Q: What does r2SCAN+rVV10 give for the band of the symmetric Si-H stretch of SiH3 bonded to Ge (one mode per cell) at the reacting site after the step SiH3Cl(g) → SiH3* + Cl* (at the two atoms of one dimer (bare Ge and bare Ge)) on otherwise H-covered Si(001)-2×1 (2.4 nm² cell) (remark: the product may have lower forms)?
A: The harmonic vibrational frequency is 2203 cm-1, the anharmonic frequency (Morse estimate) is 2125 cm-1 and the vibrational wavenumber in the harmonic approximation with hydrogen exchanged for deuterium is 1567 cm-1.

Task: estimate the r2SCAN+rVV10 result for the band of the rock of CH3 bonded to N (the 2nd highest in wavenumber of 3 such; one mode per cell) at the reacting site after the step O-H* + Mo(NtBu)2(NMe2)2 → O-Mo(NtBu)2(NMe2)* + HNMe2 on OH-terminated α-cristobalite SiO2(101) with 4.9 single Si-OH groups per nm² (cell area 1.6 nm²) (remark: such values missed their lab check in r2SCAN+rVV10; the product may have lower forms).
Answer: harmonic vibrational frequency 1140 cm-1 and vibrational wavenumber in the harmonic approximation with hydrogen exchanged for deuterium 917 cm-1

Task: estimate the GGA-PBEsol result for the band of the O-H stretch of OH bonded to Hf (one mode per cell) at the reacting site before the step O-H* + MoO2Cl2 → O-MoO2Cl* + HCl on hydroxyl-terminated monoclinic HfO2(-111) with 2.3 terminal and 2.3 bridged OH per nm² (cell area 1.3 nm²) (remark: such values missed their lab check in r2SCAN+rVV10).
Answer: harmonic vibrational frequency 3704 cm-1

Task: estimate the GGA-PBEsol result for C on S's site next to interstitial H in 2H-WS2 (space group P63/mmc) (2H polytype, at the measured lattice, charge -1, C3v symmetry, local vibrational mode: the 2nd highest of 4, a bend or wag of H across its bond to C, 2-fold degenerate).
Answer: harmonic frequency 831 cm-1

Q: What does HSE06 at r2SCAN's lattice give for substitutional Li on the Ga site neighboring the Li interstitial in GaN (charge -1, Cs symmetry, local vibrational mode: the 3rd highest of 9 found about its light atoms, mostly of atoms other than the defect's Li and Li, in a phonon gap) (remark: its lab check passed, but had no case like this; further local modes may be missing)?
A: The harmonic frequency is 515 cm-1.

Task: estimate the GGA-PBEsol result for the band of the C-C stretch of CH bonded to two C and Hf (mixed with the bend of CH bonded to two C and Hf; the 2nd highest in wavenumber of 3 such; 6 modes per cell) at the reacting site after the step N-H* + Hf(MeCp)2Me(OMe) → N-Hf(MeCp)2(OMe)* + CH4 on (0001)-oriented β-Si3N4 with 6.0 NH2 and 6.0 NH surface species per nm² (cell area 1.5 nm²) (remark: such values missed their lab check in r2SCAN+rVV10; the product may have lower forms).
Answer: intensity-weighted average harmonic wavenumber 1381 cm-1

Q: What does PBEsol at r2SCAN's lattice give for the N interstitial in α-Al2O3 (charge 0, C1 symmetry, local vibrational mode: the only one found about its light atoms, mainly a stretch of O-N) (remark: its lab check passed, but had no case like this)?
A: The harmonic frequency is 1284 cm-1.

Task: estimate the r2SCAN+rVV10 result for the band of the S-H stretch of SH2 bonded to Zn (the 3rd highest in wavenumber of 6 such; one mode per cell) on zincblende ZnS(110) surface with one H2S adsorbed per surface Zn atom and 1/3 of the molecules dissociated to SH + H (cell area 1.2 nm²).
Answer: harmonic vibrational frequency 2343 cm-1, anharmonic frequency (Morse estimate) 2176 cm-1 and vibrational wavenumber in the harmonic approximation with hydrogen exchanged for deuterium 1685 cm-1

Task: estimate the RPBE at r2SCAN's lattice result for B on Al's site next to interstitial H in wurtzite AlN (space group P63mc) (charge +1, Cs symmetry, local vibrational mode: the highest of 3, mainly a stretch of N-H).
Answer: harmonic frequency 3462 cm-1

Task: estimate the GGA-PBEsol result for the band of the C-C stretch of CH bonded to two C and Ru (mixed with the bend of CH bonded to two C and Ru; the 4th highest in wavenumber of 4 such; one mode per cell) at the reacting site after the step aniline → NHPh* + H* (aniline dissociates at a bond to H) on bare Ru(0001) (1.0 nm² cell) (remark: such values missed their lab check in r2SCAN+rVV10; the product may have lower forms).
Answer: harmonic vibrational frequency 914 cm-1

Q: What does GGA-PBEsol give for the band of the bend of NH bonded to C and two Cu (the highest in wavenumber of 4 such; one mode per cell) at the reacting site after the step aniline → NHPh* + H* (aniline dissociates at a bond to H) on bare Cu(111) (0.9 nm² cell) (remark: such values missed their lab check in r2SCAN+rVV10; the product may have lower forms)?
A: The harmonic vibrational frequency is 1160 cm-1.

Q: What does r²SCAN give for Sn on Zn's site next to interstitial H in wurtzite ZnO (space group P63mc) (charge +1, Cs symmetry, local vibrational mode: the 3rd highest of 4, a bend or wag of H across its bond to O)?
A: The harmonic frequency is 841 cm-1, the harmonic vibrational frequency of the deuterated defect (H → D) is 642 cm-1 and the harmonic LVM frequency with one ¹⁶O located 0.97 Å from the defect H replaced by ¹⁸O is 838 cm-1.

Task: estimate the ωB97X-D3(BJ) result for gaseous GeF2⁺ (doublet, cation of: difluorogermylene).
Answer: harmonic normal-mode frequency no. 1 of 3 counted from the lowest 204 cm-1, harmonic normal-mode frequency no. 2 of 3 counted from the lowest 759 cm-1 and harmonic normal-mode frequency no. 3 of 3 counted from the lowest 809 cm-1

Q: What does ωB97X-D3(BJ) give for gaseous P(SH)⁻ (doublet, anion of: (sulfanyl)phosphorus)?
A: The harmonic normal-mode frequency no. 1 of 3 counted from the lowest is 473 cm-1, the harmonic normal-mode frequency no. 2 of 3 counted from the lowest is 821 cm-1 and the harmonic normal-mode frequency no. 3 of 3 counted from the lowest is 2565 cm-1.

Q: What does r2SCAN+rVV10 give for the band of the Zr-O stretch of OH bonded to Zr (3 modes per cell) on OH-covered monoclinic ZrO2(-111) (2.3 terminal OH nm⁻², 2.3 bridging OH nm⁻², 2.3 H2O nm⁻²) (cell area 1.3 nm²) (remark: such values missed their lab check in r2SCAN+rVV10; less sure, as it couples to atoms that were held)?
A: The intensity-weighted average harmonic wavenumber is 481 cm-1 and the vibrational wavenumber in the harmonic approximation with hydrogen exchanged for deuterium is 458 cm-1.

Task: estimate the HSE06 at r2SCAN's lattice result for In on Ga's site next to interstitial H in β-Ga2O3 (space group C2/m) (charge +1, at a 6-fold site of Ga, C1 symmetry, local vibrational mode: the highest of 3, mainly a stretch of O-H) (remark: rough, as the stretch pulls hard on its neighbours).
Answer: harmonic vibrational frequency (80-site supercell, single k-point) 3272 cm-1

Task: estimate the PBEsol at r2SCAN's lattice result for Cl on C's site next to interstitial H in 4H-SiC (space group P63mc) (4H polytype, charge -1, C1 but nearly Cs symmetry, local vibrational mode: the 2nd highest of 3).
Answer: harmonic frequency 1396 cm-1

Task: estimate the rev-vdW-DF2 result for the band of the up-and-down vibration of H bonded to three Mo (mixed with the in-plane vibration of H bonded to three Mo; one mode per cell) at the reacting site after the step NH3 → NH2* + H* (NH3 dissociates at a bond to H) on bare Mo(110) (1.1 nm² cell) (remark: such values missed their lab check in r2SCAN+rVV10; the product may have lower forms).
Answer: harmonic vibrational frequency 1179 cm-1

Q: What does GGA-PBEsol give for the band of the symmetric Ge-H stretch of GeH2 bonded to two Ge (2 modes per cell) at the reacting site before the step H* + H* → H2(g) (with both atoms from the first of two neighbouring top atoms that aren't dimerised (GeH-H and GeH-H); each site atom also has an outer H) on H-passivated Ge(001)-2×1 (cell area 2.6 nm²)?
A: The intensity-weighted average harmonic wavenumber is 1994 cm-1.

Task: estimate the ωB97X-D3(BJ) result for gaseous PO2Br (name: bromodioxophosphorus).
Answer: harmonic normal-mode frequency no. 1 of 6 counted from the lowest 263 cm-1, harmonic normal-mode frequency no. 2 of 6 counted from the lowest 335 cm-1, harmonic normal-mode frequency no. 3 of 6 counted from the lowest 386 cm-1, harmonic normal-mode frequency no. 4 of 6 counted from the lowest 537 cm-1, harmonic normal-mode frequency no. 5 of 6 counted from the lowest 1193 cm-1 and harmonic normal-mode frequency no. 6 of 6 counted from the lowest 1501 cm-1

Q: What does r²SCAN give for substitutional Ga on the Si site neighboring the H interstitial in zinc blende SiGe (an ordered alloy, charge 0, Cs symmetry, local vibrational mode: the 4th highest of 4 found about its light atoms, mostly of atoms other than the defect's H, in a phonon gap) (remark: its lab check passed, but had no case like this)?
A: The harmonic frequency is 287 cm-1.

Task: estimate the ωB97X-D3(BJ) result for gaseous CF2I (name: difluoroiodomethyl radical).
Answer: harmonic normal-mode frequency no. 1 of 6 counted from the lowest 273 cm-1, harmonic normal-mode frequency no. 2 of 6 counted from the lowest 288 cm-1, harmonic normal-mode frequency no. 3 of 6 counted from the lowest 544 cm-1, harmonic normal-mode frequency no. 4 of 6 counted from the lowest 642 cm-1, harmonic normal-mode frequency no. 5 of 6 counted from the lowest 1176 cm-1 and harmonic normal-mode frequency no. 6 of 6 counted from the lowest 1221 cm-1

Q: What does PBEsol at r2SCAN's lattice give for B on Si's site in HfSiO4 (space group I41/amd) (charge -1, D2d symmetry, local vibrational mode: the 3rd highest of 3, mostly of atoms other than the defect's B, in a phonon gap) (remark: its lab check passed, but had no case like this)?
A: The harmonic frequency is 736 cm-1.